First-principles data

[scalar-relativistic PBE0] single gas-phase pair of neutral Cu and Ir atoms, lowest electronic state found, head-on collision, by centre-of-mass energy (remark: not checked against measurements): minimum internuclear distance at a collision energy of 300 eV = 0.870 Å, minimum internuclear distance at a collision energy of 1000 eV = 0.655 Å, minimum internuclear distance at a collision energy of 3000 eV = 0.4822 Å
[CCSD(T)//ωB97X-D3(BJ)] gas-phase dissociative electron attachment e⁻ + ReO2(NMe2) → ReO2⁻ + NMe2 (remark: not checked against measurements; some of this molecule's thresholds have a large triples correction): thermodynamic threshold (T = 0 K) = 2.07 eV
[r2SCAN+rVV10 + transition-state theory with a kT/h prefactor] an As dangling bond (backed by two Ga and one As) near the interface of Al2O3 on As-terminated GaAs(001), 1.2 Å into the GaAs from interface 1, the upper As-terminated (001) face of GaAs against Al2O3, total charge 0, reaction: As• + H2 → As-H + H (remark: one path at one site in one model; a route with other bond changes is lower; the released atom ends up bonded, not free; not checked against measurements): common logarithm of the forward rate coefficient in s⁻¹, with zero-point correction, at 125 °C = 4.7, common logarithm of the forward rate coefficient in s⁻¹, with zero-point correction, at 400 °C = 8.3, log10 k_r (s⁻¹, ZPE-corrected, T = 125 °C) = 7.7, log10 k_r (s⁻¹, ZPE-corrected, T = 400 °C) = 10.1
[PBEsol ΔSCF on r2SCAN+rVV10 geometries] adsorbate-free Ir(111), Hf atom (in C6H18HfN3; bonded to 3 N, and to 3 Ir of the surface) of the adsorbed product of the step Hf(NMe2)4 → Hf(NMe2)3* + NMe2*, coverage 0.98 per nm² (remark: its lab check passed, but had no case like this; its calibration, in a metal, may not carry over; the product may have lower forms; less sure for a transition metal in a compound): Fermi-referenced Hf 4f7/2 XPS binding energy calibrated to a single measured peak = 14.83 eV
[B2GP-PLYP-D3(BJ)//ωB97X-D3(BJ)] gas-phase dissociative electron attachment e⁻ + Zn(CH2Ph)Cl → ZnCl + CH2Ph⁻ (remark: not checked against measurements): thermodynamic threshold (T = 0 K) = 1.78 eV
[r2SCAN+rVV10] amorphous SiOCN with 11% H (modelled as Si40O40N18C10H14), reaction Si-N + H2O → Si-OH + H-N of one molecule with one Si-N bond, at one 1.73 Å bond picked for a low transition state, with the attacked Si bonded to 2 O, 1 N and 1 C, and the leaving N to 3 Si at angles of 107° and 135° to the bond (remark: not checked against measurements; the glass is a bond-switching model): relative energy ΔE of the reactant complex (free gas + empty glass = 0) = -0.53 eV
[r2SCAN] amorphous In-Ga-Zn oxide (In:Ga:Zn = 5:1:6), Ga atom (bonded to 4 O at 1.81 to 1.90 Å), defect-free, quenched sample 1 (remark: such values missed their lab check; a learned potential made the glass): nuclear quadrupole coupling constant C_Q of ⁷¹Ga = 19.8 MHz, asymmetry parameter η of the electric field gradient tensor = 0.30
[transition-state theory on optB88-vdW//r2SCAN+rVV10] bare Ru(0001), TiCl4 adsorbed on a full inhibitor layer of acetylacetone (enol) (bound by Hacac → C5H7O2* + ½ H2; 2.5 per nm²), less one molecule per cell,, 1.57 nm² cell, gas at 10 Pa (remark: not checked against measurements; with estimated vibrations): log10(equilibrium coverage) of the molecularly adsorbed species at 250 °C, as a fraction of sites and with reactions neglected = -1.2
[r2SCAN+rVV10] a free-standing (111) film of 5 cation layers cut from polar orthorhombic (Pca21) ZrO2, polar axis c, with 4 × (O replaced by NH) on each face per 46 Å² cell (remark: not checked against measurements; includes the effect of the field from its faces' net charge): excess energy normalised to surface area, averaged over both sides, taking the crystal and free NH3 and H2O at 0 K as zero = 3.098 J/m2, energy with respect to the bulk monoclinic (P21/c) phase and isolated NH3 and H2O molecules at 0 K = 919.5 meV per cation, ΔE per O → NH substitution vs. the bare slab (NH3 in, H2O out, negative if favorable) = 1.077 eV
[r2SCAN] interstitial molecular O2 in amorphous indium gallium oxide (In:Ga = 1:5), charge -2, as a peroxide ion, with O bonded to Ga at 2.00 Å, In at 2.23 Å, and O bonded to Ga at 1.97 Å (remark: a learned potential made the glass): distance between the two bonded oxygen atoms = 1.475 Å, wavenumber of the highest harmonic normal mode of the defect in a frozen host = 875 cm^-1, average net Bader charge on that O = -0.70 e
[PBEsol on r2SCAN geometries] TiC (space group Fm-3m, #225), Cu incorporated on the Ti sublattice (Cu_Ti) (remark: not checked against measurements): solution energy of Cu relative to bulk Cu and bulk Ti = 6.43 eV
[r2SCAN on r2SCAN+rVV10 geometries] amorphous Al2O3 with a surface OH density of 7.2 nm⁻², F atom (bonded to Ta, and to Al of the surface) of intact adsorbed TaF5, coverage 0.90 per nm² (remark: one small patch, and a learned potential made the glass; the surface is metastable, as it has a lower form; a bond of the surface opens): F Bader charge (ground state) = -0.80 e, Bader charge on F in the core-hole state, including the charge of the hole = -0.03 e, core-hole-induced increase in the adsorbate's Bader electron count (overestimates CT) = 0.16
[r2SCAN] polar Pca2₁ phase of ZrO2 with 3.12 cat.% Ca and compensating vacancies on 1.56% of O sites, (001) film at +1% biaxial strain, one quasi-random Zr31CaO63 cell, single domain, axis 1 the long one and 3 along the polarization as counted from fluorite (remark: not checked against measurements): clamped-film piezoelectric coefficient d33,f along the film normal = -4.53 pm/V
[HSE06] MgO, interstitial O (O_i), in its lowest form at each charge (remark: not checked against measurements): transition level ε(+1/0) measured from the VBM = 0.57 eV, pressure coefficient of the (+1/0) transition level relative to the valence band maximum = 2 meV/GPa, pressure coefficient of the (+1/0) transition level relative to the conduction band, as depth below the CBM = 63 meV/GPa
[RPBE on r2SCAN+rVV10 geometries] one titanium atom on free-standing monolayer 1H-MoS2 with a vacancy of one molybdenum and all its six sulfur neighbours (remark: not checked against measurements; the top is a crossing of two electronic states; the empty opening is metastable; assumes that the spin changes freely; leaving the opening costs more): through-sheet diffusion barrier from where the atom lands = 0.38 eV
[r2SCAN+rVV10] silanol-terminated SiO2(101) in the α-cristobalite structure, α_OH = 4.9 OH/nm² (single silanols only), reaction Y-O-H* + Hf(NMe2)4 → Y-O-Hf(NMe2)3* + HNMe2 (next cycle's ligand exchange; following O-H* + YCp3 → O-Y(C5H5)2* + CpH and then O-Y(C5H5)2* + H2O → O-Y(C5H5)(OH)* + CpH and then O-Y(C5H5)(OH)* + H2O → O-Y(OH)2* + CpH; the grafted Y is bonded to three O and one OH of the surface), 1.63 nm² cell (remark: a surface group had already gained or lost an atom, unlike in the equation; other bonds change too; the reference surface relaxed to a lower form; the starting fragment isn't quite the equation's): zero-point vibrational contribution to the energy of reaction, from isolated reactants to isolated products = 0.10 eV
[HSE06] monoclinic Ga2O3, Al incorporated on the Ga sublattice (Al_Ga), on the 4i site with 4 O neighbours at a mean 1.85 Å (remark: this charge state isn't settled): Al–O nearest-neighbour bond length for charge 0 = 1.77 Å, aluminum displacement from the lattice site in the 0 charge state = 0.01 Å
[scalar-relativistic r2SCAN] single gas-phase pair of neutral Li and I atoms, lowest electronic state found: HOMO eigenvalue at an interatomic distance of 1.4 Å = -5.45 eV, HOMO eigenvalue at an interatomic distance of 1.5 Å = -5.77 eV, HOMO eigenvalue at an interatomic distance of 1.6 Å = -6.04 eV, HOMO eigenvalue at an interatomic distance of 1.8 Å = -6.33 eV, HOMO eigenvalue at an interatomic distance of 2 Å = -6.02 eV
[r2SCAN+rVV10 on rev-vdW-DF2 geometries] bare Co(0001) substrate, ordered monolayer of the carboxylic acid C3H6O2 (R-COOH → RCOO* + ½ H2, R = ethyl) (remark: this kind of calculation missed its lab check): most stable coverage by energy per molecule (among 3.81, 4.76 and 5.44) = 4.76 molecules/nm²
[PBEsol ΔSCF on r2SCAN+rVV10 geometries] Mo(110)-(2×1) with 0.5 ML of O in threefold hollow sites, C atom (bonded to H, 2 C and Zr; one of 5 alike) of intact adsorbed ZrCp(NMe2)3, coverage 0.89 per nm² (remark: its lab check passed, but had no case like this; at best metastable, as a reacted form is lower; a charge-transfer final state, so the main line may lie higher): Fermi-referenced C 1s XPS binding energy calibrated to a single measured peak = 284.92 eV
[ωB97M-V/SMD//B3LYP-D4] aqueous cleavage of the Ti-N bond of Ti(OH)3-NHTi(OH)3 (a cluster model of the oxidised surface of a nitride of Ti) by acetic acid, 3 further explicit waters, etchant at 1 mol/L, a path on which the metal first binds the new group (remark: this method missed its lab check; includes the metal's uptake of water; the metal may hold too few waters; forms with a further bridge, which can be much lower, were left out): electronic energy of the pre-reaction complex with respect to the separated reactants = -92.6 kJ mol⁻¹, ΔE‡_el (separated reactants → TS1, Ti-O bond formation) = -60.8 kJ mol⁻¹, electronic energy, with respect to the isolated reactants, of the intermediate with the bond unbroken and a new group other than H2O bound to the metal centre = -100.9 kJ mol⁻¹, electronic energy of the second saddle point (Ti-N breaking) relative to the separated-reactant asymptote = -62.9 kJ mol⁻¹, E_elec(PC) rel. to isolated reactants = -145.8 kJ mol⁻¹
[HSE06 on r2SCAN geometries] amorphous InGaZnO_x (In/Ga/Zn molar ratio 1/2/1), In atom (bonded to 5 O; 3.73 Å from the defect) at an O vacancy (charge 0; the missing O was bonded to 2 Ga and 1 Zn; nearest metals Ga at 1.5 Å, Ga at 1.6 Å, Zn at 2.1 Å, Zn at 3.4 Å and Ga at 3.5 Å) (remark: such values missed their lab check, which had only other elements; a learned potential made the glass): C_Q (e²qQ/h) of ¹¹⁵In = 246 MHz
[HISS] Si dangling bond (backed by three O) near the interface of SiO2 on Si(001) under 1.5% biaxial tension, 3.6 Å into the amorphous SiO2 from interface 2 (remark: one site in one model; one charge is only metastable; the same calculation in HSE06 missed its lab check): (0/-1) charge transition level above the Si VBM = 2.16 eV
[PBEsol ΔSCF on HSE06 geometries] SiO2 on the polar faces of GaN, O atom (bonded to 2 Si at 1.64 to 1.65 Å with an angle of 142°; 6.2 Å into the amorphous SiO2 from the interface at the Ga face (0001) of GaN) in a stack (remark: atoms' shifts narrowly missed their lab check; one small model of the interface): ΔE_B(O 1s) referenced to the average line position inside the a-SiO2 layer = 0.13 eV, O 1s binding energy shift without final-state screening, measured from the average line inside the amorphous SiO2 = 0.27 eV, O 1s final-state shift vs. the mean BE inside the a-SiO2 layer = -0.14 eV